compound; case; method; remark; result
glassy Si0.68La0.21Al0.11O1.058N0.521; -; a learned potential; -; "volumetric mass density 3.621 g/cc; atomic density 74.554 atoms/nm³; average cation coordination number 4.652"
amorphous Si4O5N2; Co on Si's site, mean over sites; HSE06; "this method missed its lab check in oxides; a learned potential made the glass; HSE06 spreads holes too much in silica"; "vertical defect level above Ev, charge state 0 to -1 2.13 eV; vertical (Franck–Condon) 0 → -1 transition level below the CBM 3.40 eV; vertical defect level above Ev, charge state -1 to -2 4.23 eV; vertical (Franck–Condon) -1 → -2 transition level below the CBM 1.22 eV; vertical defect level above Ev, charge state -2 to -1 2.20 eV; vertical (Franck–Condon) -2 → -1 transition level below the CBM 3.26 eV"
glassy As33Se28S39 (at.%); -; r2SCAN+rVV10; "a learned potential made the glass; this method failed its lab check; its conductivities tend to be low"; "100 K thermal conductivity by the Allen-Feldman (AF) method 0.126 W/m·K; 150 K thermal conductivity by the Allen-Feldman (AF) method 0.134 W/m·K; 200 K thermal conductivity by the Allen-Feldman (AF) method 0.138 W/m·K; 250 K thermal conductivity by the Allen-Feldman (AF) method 0.140 W/m·K; 400 K thermal conductivity by the Allen-Feldman (AF) method 0.142 W/m·K; 500 K thermal conductivity by the Allen-Feldman (AF) method 0.142 W/m·K"
glassy (Al2O3)0.515(HfO2)0.288(SiO2)0.197; -; r2SCAN+rVV10; "a learned potential made the glass; this method failed its lab check; its conductivities tend to be low"; "100 K thermal conductivity by the Allen-Feldman (AF) method 0.410 W/m·K; 150 K thermal conductivity by the Allen-Feldman (AF) method 0.627 W/m·K; 200 K thermal conductivity by the Allen-Feldman (AF) method 0.795 W/m·K; 250 K thermal conductivity by the Allen-Feldman (AF) method 0.920 W/m·K; 400 K thermal conductivity by the Allen-Feldman (AF) method 1.13 W/m·K; 500 K thermal conductivity by the Allen-Feldman (AF) method 1.20 W/m·K"